We ran r2SCAN meta-GGA on tetragonal Ti$_{2}$Ru$_{5}$AlB$_{2}$ (P4/mbm) and found that its bare conduction-electron plasma energy E$_{p}$ is 3.64 eV, its smallest eigenvalue of the unscreened plasma frequency tensor is 2.50 eV, its lowest plasmon energy is 23.95 eV, its α$_{s}$ (opaque sample) is 45 %, its luminous transmittance of a 10 nm thick film is 17 % and its spectral width of the indefinite-permittivity range is 0.00 eV. When Sr3CaSb2 (Immm) is calculated with HSE06 hybrid DFT, the calculated direct band gap is 0.30 eV, the calculated band-gap energy (incl. SOC) is 0.29 eV and the calculated lowest direct bandgap including spin-orbit interaction is 0.30 eV. When triclinic C$_{26}$H$_{28}$N$_{6}$ (P$\bar{1}$) is calculated with r2SCAN+rVV10, the elastic constant C$_{44}$ is 13.6 GPa, the elastic constant C$_{55}$ is 2.4 GPa, the elastic constant C$_{66}$ is 1.9 GPa, the elastic constant C$_{14}$ is 0.2 GPa, the elastic constant C$_{15}$ is 0.1 GPa and the elastic constant C$_{16}$ is 0.8 GPa. When trigonal Pd$_{4}$Cu$_{2}$Zn$_{3}$ (P$\bar{3}$m1) is calculated with r2SCAN meta-GGA, the CIELAB lightness L* is 83, the CIE 1976 a* coordinate is 1, the CIELAB b* is 6 and the C* is 6. When RaSr2Y6O12 (P-6) is calculated with r2SCAN shifted to the HSE06 gap, the refractive index extrapolated to infinite wavelength is 1.93, the electronic contribution to the dielectric constant is 3.72, the n(589 nm) is 1.96, the long-wavelength Δn is 0.023, the 589 nm birefringence is 0.024 and the Abbe value is 42. We ran r2SCAN meta-GGA on cubic HfRuPtZn (F$\bar{4}$3m) and found that its interband ε$_{2}$ at 3 eV is 16 and its interband ε$_{2}$ at 5 eV is 14. We ran r2SCAN meta-GGA on orthorhombic SrAl$_{2}$Si$_{2}$ (Pnma) and found that its interband ε$_{2}$ at 0.5 eV is 2.4, its interband ε$_{2}$ at 0.75 eV is 1.7, its interband ε$_{2}$ at 1 eV is 2.2, its interband ε$_{2}$ at 1.25 eV is 3.2, its interband ε$_{2}$ at 1.5 eV is 5.5 and its interband ε$_{2}$ at 2 eV is 20. We ran r2SCAN+U on monoclinic Ca$_{2}$FePtO$_{6}$ (P2$_{1}$/c) and found that its density of states at the Fermi level is 0.50 per eV per atom. When tetragonal Li$_{2}$YbVF$_{8}$ (I$\bar{4}$) is calculated with r2SCAN+U shifted to the HSE06 gap, the photon energy at which the direct absorption coefficient reaches 1 μm⁻¹ is 4.21 eV, the calculated absorption threshold measured from the band-gap energy is 0.02 eV, the photon energy at which the direct absorption coefficient reaches 10 μm⁻¹ is 4.21 eV, the direct optical absorption coefficient α at λ = 589 nm is 0.00 per μm and the ideal PCE at 0.5 μm absorber thickness (direct transitions only) is 0.0 %. When monoclinic Rb$_{2}$PaU$_{2}$S$_{6}$ (C2/m) is calculated with HSE06 hybrid DFT, the calculated direct band gap is 0.87 eV. When Mn2Pd8Al (C2/m) is calculated with r2SCAN meta-GGA, the elastic constant C$_{46}$ is -0.4 GPa. When Ba2Cd2As3 (C2/m) is calculated with r2SCAN+rVV10, the K$_{0}$ is 48 GPa. We ran r2SCAN+rVV10 on C4H15N9O12 (P-1) and found that its average QTAIM atomic volume of C is 8.1 Å3, its average QTAIM atomic volume of H is 2.6 Å3, its average QTAIM atomic volume of O is 14.7 Å3 and its average QTAIM atomic volume of N is 10.1 Å3. We ran r2SCAN meta-GGA on YMoN3 (Cmcm) and found that its average QTAIM atomic volume of Y is 12.6 Å3, its average QTAIM atomic volume of Mo is 11.6 Å3 and its average QTAIM atomic volume of N is 14.5 Å3. When monoclinic V$_{2}$RhPd$_{6}$ (C2/m) is calculated with r2SCAN meta-GGA, the ΔE$_{f}$ is -0.2 eV atom⁻¹. When triclinic C$_{11}$H$_{17}$N$_{3}$O$_{4}$S (P$\bar{1}$) is calculated with r2SCAN+rVV10 shifted to the HSE06 gap, the refractive index extrapolated to infinite wavelength is 1.82, the electronic contribution to the dielectric constant is 3.30, the n(589 nm) is 1.91, the long-wavelength Δn is 0.526, the 589 nm birefringence is 0.699 and the photon energy at which the direct absorption coefficient reaches 1 μm⁻¹ is 3.45 eV.